DFT results

compound & system & method & remark & mean ΔE$_{rxn}$ from zero up to this coverage [eV] \\
\hline
F-modified monoclinic ZrO$_{2}$(001) carrying 7.5 bridging F per nm², after each of 0.9 O per nm² was replaced by 2 F & reaction O(surface) + 2 HF(g) → 2 F(surface) + H2O(g), simulation cell with a 1.07 nm² cross-section parallel to the surface & rev-vdW-DF2//r²SCAN+rVV10 & not checked against measurements; a rebuilt layer, which a real surface needn't reach & -1.63 \\